Calculated properties

r2SCAN run on Σ75 52.2° asymmetric (3 -4 0)/(2 -11 10) GB in fcc Cu with segregated H, most stable arrangement found, 4.17 solute atoms per nm² (remark: the solute changed the boundary's structure; may depend on the cell's size) finished: shortest H–Cu interatomic distance = 1.67 Å, average atoms-in-molecules (AIM) charge of the H solutes = -0.29 e, Voronoi volume averaged over the hydrogen impurity atoms = 7.7 Å³